DFT results

CrB-type NbB, at 300 K by DFT-r2SCAN (remark: metallic, and in good metals electrons carry most of the heat; the lattice part leaves out scattering by electrons, so may be too high) => electron thermal conductivity k_e at 300 K (WF law) 76 W/m-K, lattice heat conductivity 230 W/m-K, isotopically pure lattice thermal conductivity 240 W/m-K, κ_L at 100 nm grain size 49 W/m-K, lattice contribution to the thermal diffusivity 88 mm²/s, isochoric volumetric heat capacity 2.66 MJ/(m³ K), mode-heat-capacity-weighted average anharmonic linewidth as a percentage of frequency 0.17; vs experiment: thermal conductivity 15.6 W/(m K) (δ, CrB type)